We ran rev-vdW-DF2 on adsorbed CH₃N on Si-terminated Mo₃Si(110) (remark: this method missed its lab check) and found that its formation energy E_f with respect to gaseous CH₄, NH₃ and H₂ is 0.37 eV.
When Mo(110) with adsorbed NO is calculated with r²SCAN+rVV10//rev-vdW-DF2 (remark: the same calculation in rev-vdW-DF2 missed its lab check), the energy of adsorption (negative = exothermic) is -3.96 eV and the formation energy E_f with respect to gaseous NH₃, H₂O and H₂ is 0.50 eV.
When the Ca–Sb pair (neutral atoms, isolated) (lowest electronic state found, relative to the separated-atom limit) is calculated with scalar-relativistic Hartree-Fock (remark: not checked against measurements), the V(r = 0.25 Å) is 10517.8 eV, the V(r = 0.3 Å) is 6898.8 eV, the V(r = 0.35 Å) is 4654.6 eV, the V(r = 0.4 Å) is 3273.3 eV, the V(r = 0.45 Å) is 2382.5 eV and the V(r = 0.5 Å) is 1787.3 eV.
We ran LAK on interstitial hydrogen in an amorphous HfO₂ stack between TiN(001) electrodes (1.6 angstrom from the electrode's outer atomic plane at interface no. 1, 8.6×10¹³ per square centimetre) (remark: one site in one model) and found that its defect-induced gain in Bader electrons of the electrode is -0.43 and its Bader charge of the H atom is -0.62 e.
We ran r²SCAN on r²SCAN+rVV10 geometries on a Hf atom (bonded to 4 N, and to O of the surface) of intact adsorbed Hf(NEtMe)4 on SiO₂ (amorphous, 4.1 surface OH per nm²) (adsorbed at an areal density of 0.69/nm²) (remark: one small patch, and a learned potential made the glass; the surface is metastable, as it has a lower form; at best metastable, as a reacted form is lower) and found that its atoms-in-molecules (AIM) charge on Hf in the ground state is 2.37 e, its net Bader charge of the core-ionized hafnium atom, core-hole charge included is 2.36 e and its Bader electron gain ΔN of the adsorbate in response to core ionization (overestimates the transferred charge) is 0.12.
We ran r²SCAN+rVV10 on the reaction Al-N + HF → Al-F + H-N of one molecule with one Al-N bond in amorphous AlN (at one 1.86 Å bond picked for a low product, with the attacked Al bonded to 4 N, and the leaving N to 4 Al at angles of 94°, 101° and 139° to the bond, before the molecule comes) (remark: a learned potential made the glass) and found that its Bader charge on Al at the site of attack is 2.39 e and its leaving N Bader charge is -2.36 e.
When the aqueous cleavage of the Si-Si bond of Si(SiH3)2(OH)-SiH3 (a cluster model of silicon) by F⁻ (1 further explicit water, etchant at 1 mol/L, associative path) is calculated with LC-ωPBE-D3(BJ)/SMD//B3LYP-D4 (remark: this method missed its lab check; in ωB97M-V/SMD it lies below a neighboring minimum, so is no barrier from that side; with so few waters the separated reactants lie too high, so the etchant seems too reactive), the G(TS3, H transfer) − G(isolated reactants) at 25 °C is 33.0 kJ mol⁻¹.
We ran rev-vdW-DF2//r²SCAN+rVV10 on the etch step *Zn + *OH + HF(g) → *Zn-F + H2O(g) (HF turning OH into H2O) on hydroxylated wurtzite ZnO(0001), with 5.6 bridging OH per nm² (1.08 nm² surface cell) (remark: not checked against measurements; the polar slab has an unscreened field; the product is barely a minimum) and found that its ΔE_rxn (separated reactants → adsorbed products, before desorption) is -1.10 eV and its product desorption energy is 0.73 eV.
We ran RPA@PBEsol//r²SCAN+rVV10 on HfCl₄ on the 2×1 reconstructed Si(100) surface terminated by one F per dimer atom (molecular adsorption, coverage 0.85 nm⁻²) (remark: not checked against measurements; at best metastable, as a reacted form is lower in r2SCAN+rVV10) and found that its adsorption energy, defined as E(adsorbate/surface) − E(surface) − E(free adsorbate) is -0.44 eV.
We ran r²SCAN+SOC + a Boltzmann size-effect model on Hf2PbC (P63/mmc) (averaged over orientations, single crystal with fully diffuse surfaces) (remark: not checked against measurements; its bulk resistivity comes from a calculation that missed its lab check) and found that its resistivity at 295 K for a film thickness of 5 nm is 75.0 uOhm cm, its resistivity at 295 K for a film thickness of 10 nm is 59.2 uOhm cm, its resistivity at 295 K for a film thickness of 20 nm is 50.9 uOhm cm and its resistivity at 295 K for a film thickness of 50 nm is 46.2 uOhm cm.
We ran r²SCAN on an K atom inserted into amorphous Ta₄N₅ (largest interstitial voids as initial sites, relaxed, arithmetic mean over sites) (remark: not checked against measurements; a learned potential made the glass) and found that its solution energy relative to bulk K is 0.69 eV.
When F on O's site next to N on O's site in anatase TiO2 (I41/amd) (charge 0, atom: N with 3 Ti at 1.89 to 1.92 Å, part of the defect) is calculated with HSE06 ΔSCF on r²SCAN geometries (remark: such values missed their lab check), the N 1s core-level binding energy shift relative to substitutional N on the O site in charge state -1 is 0.14 eV.
When Ir(211) with adsorbed CH₄ is calculated with RPBE//rev-vdW-DF2 (remark: the same calculation in rev-vdW-DF2 missed its lab check), the energy of adsorption (negative = exothermic) is 0.17 eV.
When O at the (10-13)[1-210] symmetric tilt grain boundary in hcp Ru (interstitial, 4.5 solute atoms per nm²) is calculated with r²SCAN, the shortest O–Ru interatomic distance is 1.93 Å, the Bader charge of the O solute is -1.03 e and the normal expansion relative to the clean grain boundary is 0.28 Å.
When the Ge–Ta pair (neutral atoms, isolated) (collision treated classically, repulsive wall only, lowest state found, as a function of relative translational energy) is calculated with scalar-relativistic PBE0 (remark: not checked against measurements), the momentum transfer cross-section σ_mt at a collision energy of 100 eV is 4.56 Å², the momentum transfer cross-section σ_mt at a collision energy of 300 eV is 2.92 Å², the momentum transfer cross-section σ_mt at a collision energy of 1000 eV is 1.66 Å² and the momentum transfer cross-section σ_mt at a collision energy of 3000 eV is 0.933 Å².
We ran PBEsol on r²SCAN geometries on interstitial Ir in organosilicate glass (SiCOH) with a CH3/Si ratio of 2/3 (E_F at midgap) (remark: not checked against measurements; the glass is a bond-switching model) and found that its preferred charge state is 0.00 e.
When dissociative electron attachment to gas-phase IrO₂F yielding IrO₂⁻ + F is calculated with B2GP-PLYP-D3(BJ)//ωB97X-D3(BJ) (remark: not checked against measurements), the thermochemical threshold at 0 K is 0.69 eV.
We ran GGA-PBEsol on the band of the antisymmetric N-H stretch of NH2 bonded to Si (2 modes per cell) at the reacting site after the step N-H* + Hf(NEtMe)4 → N-Hf(NEtMe)3* + HNEtMe on β-Si3N4(0001) with 6.0 NH2 and 6.0 NH per nm² (1.5 nm² cell) (remark: not checked against measurements; the product may have lower forms; rough, from few k-points) and found that its IR intensity per cell summed over both in-plane directions is 46 km/mol.
When Cu migration by the interstitial mechanism in HfZrO4 (Pc) (an ordered alloy, path: the lowest for long-range travel along one line, charge +1) is calculated with r²SCAN (remark: a rival form or path lies close; not checked against measurements), the activation volume for migration (positive when the barrier increases with pressure) is 3.3 Å3, the biaxial strain sensitivity of the activation energy for migration, (001) plane, tension positive is -83 meV/% and the change in migration barrier per unit tensile strain, uniaxial stress along [100] is -63 meV/%.
When the reaction O2* → 2 O* on Co/Si-terminated CoSi(100) is calculated with rev-vdW-DF2 (remark: it probably has a faster way to split), the length of the breaking O-O bond at the TS is 1.75 Å, the magnitude of the TS imaginary frequency with the slab atoms held fixed is 353 1/cm, the total net Bader charge of the adsorbed species in the TS geometry is -1.42 e and the change in forward activation energy on including zero-point energy is -0.03 eV.
When the polar Pca2₁ phase of ZrO₂ with 6.25 cat.% Sc and compensating vacancies on 1.56% of O sites ((001) film, ε_xx = ε_yy = -1%, single SQS cell (Zr₃₀Sc₂O₆₃), lowest unconstrained switching pathway found, 32 f.u. switched) is calculated with GGA-PBEsol (remark: not checked against measurements; the path passes a structure below both polar states), the energy barrier to polarisation reversal, ΔE_b is 26.4 meV per formula unit.
When Al at the coincidence boundary between Mo (110) and 3C-SiC (111) terminated by Si (substitutional solute on the Mo sublattice at 3.1 Å from the interfacial plane, 0.84 nm² per solute, 6:5 supercell matching, rotation 19.5°, in-plane strain in SiC of 2.3% and 0.2%) is calculated with r²SCAN (remark: not checked against measurements; an idealized interface, with no sites tried inside the SiC), the solute binding energy relative to a substitutional site in bulk Mo, negative if bound is 0.09 eV.
When the reaction Si-OH + NH3 → Si-NH2 + H2O of one molecule with one Si-OH bond in amorphous SiO2 with one OH group to six Si (modelled as Si36O75H6) (lowest found in a search over such bonds) is calculated with r²SCAN on r²SCAN+rVV10 geometries (remark: barely checked against measurements; the glass is a bond-switching model; probably about 0.2 eV too low, to judge by coupled cluster on molecules), the transition state energy E_TS (referenced to the free gas and pristine glass) is 1.06 eV.
We ran optB88-vdW//rev-vdW-DF2 on CH₃C(CH₂)OH on the Ni/Si-terminated (111) surface of NiSi (remark: the same calculation in rev-vdW-DF2 missed its lab check) and found that its energy of adsorption (negative = exothermic) is -1.75 eV and its formation energy E_f with respect to gaseous CH₄, H₂O and H₂ is 1.56 eV.
We ran r²SCAN on InAs (F-43m) with O on 6.25% of the As sites (1.1×10²¹ cm⁻³) (periodic array of neutral dopants, at the undoped r2SCAN+rVV10 lattice, no spin-orbit coupling) (remark: not checked against measurements; its carriers are neither clearly free nor bound) and found that its VBM shift upon doping, with host-core alignment is -0.128 eV, its Bloch spectral weight of the VB edge is 85 % and its O share of the VB edge is 1.9 %.
When HfO₂ in the polar orthorhombic Pca2_1 structure with Ce replacing 12.5% of the cations, the dopants filling adjacent (001) cation planes of the polar phase in turn (zero external stress, Hf₂₈Ce₄O₆₄ periodic cell, one domain, index 1 for the long axis and 3 for the polar axis, pointing along P relative to fluorite) is calculated with DFT-LDA (remark: not checked against measurements), the C11 is 397 GPa, the C22 is 408 GPa, the C33 is 390 GPa, the C23 is 146 GPa, the C13 is 136 GPa and the C12 is 170 GPa.
We ran DD-RSH-CAM on Be_Al in ordered Ga₀.₁₂₅Al₀.₈₇₅N (Cm, No. 8) (chemically ordered alloy, 4b site, 4 N neighbors, mean bond length 1.89 Å) (remark: this method missed its lab check on levels) and found that its no-phonon line energy for electron trapping by the defect in charge state 0 is 4.32 eV, its Franck–Condon shift for electron capture at charge 0 is 1.25 eV, its mean energy of the phonons coupled to electron capture by a center of charge 0 is 64 meV, its lower limit on the Huang–Rhys factor for electron capture by a center of charge 0 is 19.6, its classical barrier for nonradiative electron capture in the 0 charge state is 1.88 eV and its emission peak energy for radiative electron capture in charge state 0 is 3.07 eV.
When the gas-phase reaction Ir(Me-amd)(CO)2 → Ir(Me-amd)(CO) + CO (Me-amd: N,N'-dimethylacetamidinate) is calculated with a collision-limit estimate on ωB97M-V//PBE0-D3(BJ) with Lindemann falloff (remark: not checked against measurements), the log₁₀ k_ub (s⁻¹), upper bound at T = 300 °C and p(N₂) = 100 Pa is -5.8.
We ran r²SCAN + T-matrix and Boltzmann transport on Mo_Hf in monoclinic HfO₂ (P2₁/c, No. 14) (charge state +2, free-carrier scattering neglected, defect concentration 1 × 10²⁰ cm⁻³, directionally averaged) (remark: this method missed its lab check on dopants that give free carriers; the defect's scattering is probably a little low; the host's anharmonic force constants fit less well than usual) and found that its lattice thermal conductivity κ_L at room temperature including only the force-constant perturbation of the defect is 11.7 W/(m·K).
We ran transition-state theory with Eckart tunneling on ωB97M-V//ωB97X-D3(BJ) on the protonolysis reaction SiHCl₃(g) + H₂O₂(g) → SiCl₃OOH(g) + H₂(g) (remark: this method missed its lab check on rates) and found that its log₁₀ of the rate coefficient in cm³ molecule⁻¹ s⁻¹ at 100 °C in the high-pressure limit is -33.3, its log₁₀ of the rate coefficient in cm³ molecule⁻¹ s⁻¹ at 200 °C in the high-pressure limit is -29.4, its log₁₀ of the rate coefficient in cm³ molecule⁻¹ s⁻¹ at 300 °C in the high-pressure limit is -26.7 and its log₁₀ of the rate coefficient in cm³ molecule⁻¹ s⁻¹ at 400 °C in the high-pressure limit is -24.8.
We ran DD-PBE0 on HSE06 geometries on a vacancy of In next to a vacancy of O in InGaZnO4 (P2/m) (Ga and Zn ordered in rows, charge 0, spin 1/2, on the In site with 6 O at a mean 2.19 Å and the O site with 3 In and 1 Zn at a mean 2.12 Å, about Cs symmetry, nucleus: Ga with 5 O at 1.87 to 2.16 Å, 3.71 Å from the atom with the most spin, mean of 2 alike) (remark: the isotropic part lacks core polarization) and found that its gallium-69 contact hyperfine constant is -2.88 MHz and its ⁶⁹Ga anisotropic hyperfine parameter b (A∥ = a + 2b) is 0.38 MHz.
We ran transition-state theory on optB88-vdW//r²SCAN+rVV10 on tricarbonyl(trimethylenemethane)ruthenium adsorbed on a full inhibitor layer of butylphosphonic acid (bound by BuPO3H2 → PC4H10O3* + ½ H2; 5.4 per nm²), less one molecule per cell, on clean Cu(111) (surface cell area 1.48 nm², p = 10 Pa) (remark: not checked against measurements; the reference layer relaxed to a lower form; with estimated vibrations) and found that its log10 θ_eq of the intact molecule at 250 °C, neglecting reactions is -8.9.